DFT results

Formula & Case & Method & Remark & Result \\
\hline
gas-phase dissociative ionization e⁻ + SiH2(OEt) → SiH2 + OEt⁺ (rearranged) + 2 e⁻ & - & B2GP-PLYP-D3(BJ)//ωB97X-D3(BJ) & not checked against measurements & thermochemical threshold energy at 0 K 10.09 eV \\
the gas-phase ion-pair formation e⁻ + nPrOH → CH3CH2CHOH⁺ + H⁻ + e⁻ & parent molecule: 1-propanol & PBE0-D3(BJ)//ωB97X-D3(BJ) & not checked against measurements & thermochemical threshold energy at 0 K 9.79 eV \\
2H-MoS2 & Ni_Mo center, at the chemical-potential limit giving the lowest formation energy, Δμ(Ni) = -0.71 eV, Δμ(Mo) = -2.27 eV (elemental references) & r²SCAN+rVV10 with HSE06 band edges & a lower state may be missing; the defect may not keep this charge in a larger cell; an unsure finite-size correction; not checked against measurements & formation energy with Fermi level at valence band top (charge -4) 8.59 eV \\
fragmentation of OsS into osmium and sulfur atoms in the vapor phase & - & PBE0-D3(BJ)//ωB97X-D3(BJ) & not checked against measurements; includes a large, rough spin-orbit shift & bond dissociation energy at 0 K 4.18 eV \\
alpha-Al2O3 & Ge_Al center, q = -2, S = 1/2, approximately C3 symmetry & HSE06 hybrid DFT & this charge is never the stable one & net spin on all the Al atoms 0.08 electrons; net spin on all the Ge atoms 0.55 electrons; net spin on all the O atoms 0.37 electrons \\
Hf0.5Zr0.5O2:Sr (3.12 cat%) in the monoclinic P21/c phase with compensating V_O on 1.56% of sites & εxx = εyy = -1% referred to the polar phase's (111) plane, this phase's own lowest-energy orientation, one SQS realization, Zr16Hf15SrO63 & DFT (PBEsol) & not checked against measurements; the monoclinic phase is strongly distorted & mean static permittivity (at fixed strain) 24.9; static permittivity normal to the film (at fixed strain, with its long axis at about 55° to the film's normal, its twofold axis at about 55° to the film's normal and the normal within its acute angle) 23.3; mean optical permittivity 5.07; lowest principal static permittivity (at fixed strain) 17.5; middle principal static permittivity (at fixed strain) 23.8; highest principal static permittivity (at fixed strain) 33.3 \\
amorphous In-Zn oxide (In:Zn = 1:3) & Zn atom (bonded to 4 O; 3.82 Å from the defect) at an O vacancy holding one H (charge +1; as H on metal; the missing O was bonded to 1 In and 3 Zn; nearest metals Zn at 1.7 Å, In at 2.1 Å, Zn at 2.2 Å, Zn at 2.5 Å and Zn at 3.1 Å) & HSE06 on r²SCAN geometries & such values missed their lab check; a learned potential made the glass & quadrupole coupling C_Q of ⁶⁷Zn -25.3 MHz \\
La-doped polar orthorhombic Hf0.5Zr0.5O2 (Pca2₁) with La on 6.25% of cation sites and charge-compensating vacancies on 1.56% of O sites & single-domain (111) epitaxial film at -3% in-plane biaxial strain, single Hf15Zr15La2O63 SQS, 1 ∥ long axis, 3 ∥ polarization defined relative to the fluorite phase & r²SCAN+rVV10 & - & clamped-ion piezoelectric constant e33 0.61 C/m²; internal-strain part of the piezoelectric constant e33 -2.86 C/m²; clamped-ion elastic constant C33 464 GPa \\
Pt(111) with 0.9 O per nm² on its terrace & etch step *PtO + *O → PtO2(g) (the Pt is an adatom, and takes O from the terrace), 1.07 nm² cell & transition-state theory on RPBE//r²SCAN+rVV10 & not checked against measurements; its electronic state is in doubt; the products lie above the transition state & log10 of the rate constant of crossing the barrier in s⁻¹ (25 °C) 2.6; log10 of the rate constant of crossing the barrier in s⁻¹ (250 °C) 7.3; log10 of the rate constant of crossing the barrier in s⁻¹ (600 °C) 9.8 \\
1L-NbOBr2 in the NbOI2-type phase & at +4% strain along the halogen-bridged axis with the other axis held, uniform polarization reversal at fixed lattice & r²SCAN+rVV10 & not checked against measurements & switching barrier 13.82 meV per 8-atom cell \\
an isolated pair of neutral H and As atoms & lowest electronic state found, positive if the As end is positive & scalar-relativistic r²SCAN & - & dipole moment (0.05 Å apart) -0.35 D; dipole moment (0.07 Å apart) -0.38 D; dipole moment (0.1 Å apart) -0.32 D; dipole moment (0.125 Å apart) -0.29 D; dipole moment (0.15 Å apart) -0.30 D; dipole moment (0.2 Å apart) -0.37 D \\
bcc W(110)/TiN(111)/bcc W(110) junction with 7 atomic layers of Ti-terminated rock-salt TiN & layers bottom-up, 10:9:10 surface cells, max. strain 1.3%, close-packed directions parallel & PBEsol + Landauer transport & the same calculation in r2SCAN missed its lab check on sharp joins of pure metals; an idealized interface & specific resistance 2.72 fΩ m²; mean electron reflection probability 70.9 %; Landauer conductance per area 0.2605 ×10¹⁵ S/m² \\